First-principles data

According to RPBE//rev-vdW-DF2, MoO₂ on Si-precovered Mo(321) (16.2 Si/nm²) (surface cell area 1.11 nm²) (remark: the same calculation in rev-vdW-DF2 missed its lab check on clean surfaces; the surface itself rearranges) has an adsorption energy E_ads (negative = bound) of -4.70 eV and a weakening of adsorption relative to the clean surface (positive if weaker) of 1.49 eV.